First-principles data

Compound & Space group & System & Theory & Lowest optical phonon at the zone centre (negative if imaginary) [cm⁻¹] \\
\hline
orthorhombic TaZrYLu & Pmm2 & - & SevenNet-l3i5 (machine-learned potential) & 52.12 \\
Ga2PAs & P3m1 & on the lattice of In2PAs & PET-OMAD-S (machine-learned potential) & 72.08 \\
trigonal TaSi3C2Ge2 & P3m1 & - & PET-MAD-S 1.6 (machine-learned potential) & 63.47 \\
cubic GaIr3 & Pm-3m & - & AM05 & 87.39 \\